Calculated properties

baddeleyite-type hafnium oxide, pair made of an Y-for-Hf substitution and a Mg-for-Hf substitution, charge 0, spin 1/2, about C1 symmetry, nucleus: O with 1 O at 1.32 Å, 1 Hf at 2.29 Å and 1 Mg at 2.30 Å, with the most spin by PBEsol on HSE06 geometries => ¹⁷O isotropic hyperfine coupling constant -17.6 MHz, ¹⁷O dipolar hyperfine coupling T (A∥ = a_iso + 2T) -63.7 MHz, spin density integrated over the atom's Voronoi cell 0.367 electrons